Formula & Case & Theory & Shortest C-Ru distance (adsorbate C, surface Ru) [Å] & Maximum C-C bond length within the adsorbate [Å] \\
\hline
dmbd adsorbed on Ru(10-15) & dmbd: 2,3-dimethylbutadiene & rev-vdW-DF2 & 2.13 & 1.52 \\